First-principles data

## Sb₂SeTe₂, 2D sheet, under an in-plane biaxial strain of +2.4%
r²SCAN results
calculated E_gap: 0.59 eV

## AgCuSn₈ (C222)
GGA-PBE results
calculated E_gap: 0.00 eV

## YSc₂In₃N₆ (C2/m), (010) in-plane biaxial strain of +0.5%
PW91 results
remark: doubtful
harmonic mean of the directional hole effective masses: 0.688 m0

## CoNiSi (P3m1)
SevenNet-0 (machine-learned potential) results
cell volume per atom: 10.8 Å³/atom

## SnGe₂C (P3m1)
LDA results
elastic constant C44: -43.83 GPa

## TaSiC₂ (P3m1)
PET-OMAD-S (machine-learned potential) results
enthalpy of formation: 0.02 eV per atom

## Gd₂Au₂GaAs (P6̄m2)
r²SCAN results
remark: doubtful: it includes the strain energy of another functional's geometry
enthalpy of formation: -0.88 eV per atom

## RuWO5 (I4mm), at 3 GPa
rSCAN results
magnetic moment per atom: 0.20 μB/atom

## Cs₄F₂ICl (P4/m)
SevenNet-l3i5 (machine-learned potential) results
cell volume per atom: 38.7 Å³/atom

## SnGe3O8 (P2), +2% uniaxial strain along [001], other dimensions held
PET-OMat-S (machine-learned potential) results
E_strained − E_unstrained: 4.440 meV/atom
σ (uniaxial, tension positive): 6.844 GPa

## ilmenite-type LiTaO₃
RPBE results
remark: doubtful
m_e*: 2.75 m0

## HgSe₂ (Pa3̄)
WC results
cell volume per atom: 25.0 Å³/atom

## WMoO6 (P4mm), +1% biaxial strain in the (001) plane
GGA-PBEsol results
E_strained − E_unstrained: 3.565 meV/atom
direction-averaged in-plane stress σ_ip (positive for tension): 4.345 GPa

## zinc-blende ZnS, uniaxial strain ε = -1.6% along [110]
GW (G0W0@PBE) results
calculated lowest direct bandgap: 3.074 eV
experimental value: unstrained ZnS (sphalerite, F-43m): band gap 3.6 eV

## Al₃GaP₄ (P4̄3m)
GGA-PBE results
remark: doubtful
m_e*: 0.39 m0

## Mn₂SeTe (P6̄m2)
BLYP results
remark: doubtful: it includes the strain energy of another functional's geometry
enthalpy of formation: -0.28 eV per atom